DFT results

Rb4Al2S5 [Pna21] by r2SCAN+rVV10 and r2SCAN -> frequency ω of the strongest infrared-active mode 472 1/cm, integrated intensity of the strongest infrared absorption band 906 km/mol, combined IR intensity of all vibrational modes 2948 km/mol, maximum polar-mode LO frequency ωLO 519 1/cm
rhombohedral MgSO3·6H2O [No. 146] by r2SCAN+rVV10 -> mean on-site force constant Φii of Mg 180 N/m, mean on-site force constant Φii of H 249 N/m, mean on-site force constant Φii of S 698 N/m, mean on-site force constant Φii of O 457 N/m